{"formula": "face-centered cubic Rb", "xc": "PBEsol", "density of states within about 0.2 eV of the Fermi energy [states/eV per atom]": 0.900, "avg. Fermi velocity vF [10⁵ m/s]": 7.182}
{"formula": "Ag3Cu3Sn2", "sg": "Pmm2", "case": "+0.75% shear strain between [010] and [100]", "xc": "PBE", "density of states within about 0.2 eV of the Fermi energy [states/eV per atom]": 0.282, "energy relative to the unstrained structure [meV per atom]": 0.125, "tangential stress [GPa]": 0.300}
{"formula": "LaRu2P2", "sg": "I4/mmm", "xc": "PBE", "density of states within about 0.2 eV of the Fermi energy [states/eV per atom]": 0.537}
{"formula": "TiPt2Se6", "sg": "P-3m1", "xc": "PBEsol", "density of states within about 0.2 eV of the Fermi energy [states/eV per atom]": 0.262}